{"formula": "Ni3Sb4Th3", "sg": "I-43d, no. 220", "xc": "r2SCAN meta-GGA", "G [GPa]": 69, "Young modulus [GPa]": 171}